{"compound": "clean monoclinic HfO2(001)", "system": "ordered monolayer of the thiol C2H6S (R-SH → RS* + H*, R = ethyl, H* on a surface anion), 3.79 molecules per nm², 1 per cell", "method": "optB88-vdW on rev-vdW-DF2 geometries", "remark": "this kind of calculation missed its lab check; such changes were mostly too negative", "Φ_coated − Φ_uncoated (step in E_vac at zero band bending) [eV]": -1.23}
{"compound": "pristine W(110)", "system": "ordered monolayer of the phosphonic acid C6H6F9O3P (R-PO(OH)2 → RPO3H* + ½ H2, R = 1H,1H,2H,2H-perfluorohexyl), 2.36 molecules per nm², 1 per cell", "method": "r2SCAN+rVV10 on rev-vdW-DF2 geometries", "remark": "this kind of calculation missed its lab check; such changes were mostly too negative", "WF shift vs. uncoated substrate [eV]": -1.83}
{"compound": "bare Au(111)", "system": "ordered monolayer of the carboxylic acid C13H26O2 (R-COOH → RCOO* + ½ H2, R = dodecyl), 3.92 molecules per nm², 2 per cell", "method": "optB88-vdW on rev-vdW-DF2 geometries", "remark": "this kind of calculation missed its lab check; such changes were mostly too negative; noisy by about 0.05 eV; without the herringbone reconstruction", "WF shift vs. uncoated substrate [eV]": -0.72}
{"compound": "alpha-phase Al2O3 with a clean exposed (0001) plane", "system": "ordered monolayer of the carboxylic acid C12H24O2 (R-COOH → RCOO* + H*, R = undecyl, H* on a surface anion), 3.41 molecules per nm², 2 per cell", "method": "BEEF-vdW on rev-vdW-DF2 geometries", "remark": "this kind of calculation missed its lab check; such changes were mostly too negative", "Φ_coated − Φ_uncoated (step in E_vac at zero band bending) [eV]": -0.84}
{"compound": "pristine (101) face of TiO2 in the anatase structure", "system": "ordered monolayer of the phosphonic acid C11H25O3P (R-PO(OH)2 → RPO3H* + H*, R = undecyl, H* on a surface anion), 3.45 molecules per nm², 2 per cell", "method": "rev-vdW-DF2", "remark": "this kind of calculation missed its lab check; such changes were mostly too negative", "Φ_coated − Φ_uncoated (step in E_vac at zero band bending) [eV]": -1.36}
{"compound": "bare Cu(111)", "system": "ordered monolayer of the phosphonic acid C6H7O3P (R-PO(OH)2 → RPO3* + H2, R = phenyl), 5.21 molecules per nm², 2 per cell", "method": "rev-vdW-DF2", "remark": "this kind of calculation missed its lab check; such changes were mostly too negative; includes a rearrangement of the surface; without spin, though the layer may be magnetic", "WF shift vs. uncoated substrate [eV]": -0.90}
{"compound": "pristine Ir(111)", "system": "ordered monolayer of the phosphonic acid C12H27O3P (R-PO(OH)2 → RPO3H* + ½ H2, R = dodecyl), 4.49 molecules per nm², 2 per cell", "method": "rev-vdW-DF2", "remark": "this kind of calculation missed its lab check; such changes were mostly too negative", "WF shift vs. uncoated substrate [eV]": -2.67}
{"compound": "unmodified Cu2O (111) surface", "system": "ordered monolayer of the carboxylic acid C7H6O2 (R-COOH → RCOO* + H*, R = phenyl, H* on a surface anion), 4.84 molecules per nm², 3 per cell", "method": "r2SCAN+rVV10 on rev-vdW-DF2 geometries", "remark": "this kind of calculation missed its lab check; such changes were mostly too negative; a non-stoichiometric surface may be more stable; not every molecule is bonded to the surface; protons moved, so the layer isn't quite the equation's product; includes a rearrangement of the surface", "Φ_coated − Φ_uncoated (step in E_vac at zero band bending) [eV]": -1.76}
{"compound": "unmodified TiN (100) surface", "system": "ordered monolayer of the thiol C8H18S (R-SH → RS* + ½ H2, R = octyl), 3.2 molecules per nm², 2 per cell", "method": "optB88-vdW on rev-vdW-DF2 geometries", "remark": "this kind of calculation missed its lab check; such changes were mostly too negative; noisy by about 0.05 eV", "WF shift vs. uncoated substrate [eV]": 1.01}
{"compound": "pristine Mo(110)", "system": "ordered monolayer of the carboxylic acid C9H18O2 (R-COOH → RCOO* + ½ H2, R = octyl), 4.77 molecules per nm², 1 per cell", "method": "BEEF-vdW on rev-vdW-DF2 geometries", "remark": "this kind of calculation missed its lab check; such changes were mostly too negative; a carboxylate has bent over, and binds through its carbon too", "WF shift vs. uncoated substrate [eV]": -0.73}
{"compound": "bare Ru(0001)", "system": "ordered monolayer of the thiol C11H24OS (R-SH → RS* + ½ H2, R = 11-hydroxyundecyl), 3.97 molecules per nm², 1 per cell", "method": "rev-vdW-DF2", "remark": "this kind of calculation missed its lab check; such changes were mostly too negative", "WF shift vs. uncoated substrate [eV]": -2.93}
{"compound": "pristine Co(0001)", "system": "ordered monolayer of the thiol C4H10S (R-SH → RS* + ½ H2, R = butyl), 5.44 molecules per nm², 2 per cell", "method": "r2SCAN+rVV10 on rev-vdW-DF2 geometries", "remark": "this kind of calculation missed its lab check; such changes were mostly too negative", "WF shift vs. uncoated substrate [eV]": -1.69}
{"compound": "clean monoclinic ZrO2(-111)", "system": "ordered monolayer of the carboxylic acid C7H6O2 (R-COOH → RCOO* + H*, R = phenyl, H* on a surface anion), 2.25 molecules per nm², 1 per cell", "method": "r2SCAN+rVV10 on rev-vdW-DF2 geometries", "remark": "this kind of calculation missed its lab check; such changes were mostly too negative", "Φ_coated − Φ_uncoated (step in E_vac at zero band bending) [eV]": -0.90}
{"compound": "α-quartz SiO2(0001) surface with a geminal silanol density of 9.7 nm⁻²", "system": "ordered monolayer of the silanetriol C2H8O3Si (O-H* + R-Si(OH)3 → O-Si(OH)2R* + H2O, R = ethyl), 4.87 molecules per nm², 1 per cell", "method": "optB88-vdW on rev-vdW-DF2 geometries", "remark": "this kind of calculation missed its lab check; such changes were mostly too negative; the silanes aren't cross-linked", "Φ_coated − Φ_uncoated (step in E_vac at zero band bending) [eV]": -0.98}
{"compound": "bare Ag(111)", "system": "ordered monolayer of the phosphonic acid C18H39O3P (R-PO(OH)2 → RPO3H* + ½ H2, R = octadecyl), 4.63 molecules per nm², 1 per cell", "method": "r2SCAN+rVV10 on rev-vdW-DF2 geometries", "remark": "this kind of calculation missed its lab check; such changes were mostly too negative", "WF shift vs. uncoated substrate [eV]": -0.71}
{"compound": "Si(111) with every atop Si site capped by one H atom", "system": "ordered monolayer of the alkene C13H26 (Si-H* + R-CH=CH2 → Si-CH2CH2R*, R = undecyl), 3.91 molecules per nm², 2 per cell", "method": "BEEF-vdW on rev-vdW-DF2 geometries", "remark": "this kind of calculation missed its lab check; such changes were mostly too negative", "Φ_coated − Φ_uncoated (step in E_vac at zero band bending) [eV]": -0.66}